{"formula": "baddeleyite-type hafnium dioxide", "case": "complex formed by C substituting for O and Sc substituting for Hf, charge +1, spin 1, on the O site with 3 Hf at a mean 2.08 Å, about C1 symmetry, nucleus: O with 4 Hf at 2.11 to 2.26 Å, 2.56 Å from the atom with the most spin", "xc": "PBEsol on HSE06 geometries", "remark": "the ground state is unsure", "isotropic ¹⁷O hyperfine coupling a [MHz]": -6.63, "axial ¹⁷O hyperfine coupling b (A∥ = a + 2b) [MHz]": -2.24, "net spin on the atom (in its Voronoi cell) [electrons]": 0.034}